First-principles data

r2SCAN+SOC gives ZrTi2InC in P4/mmm a DOS near E_F (about ±0.2 eV) of 0.772 states/eV per atom.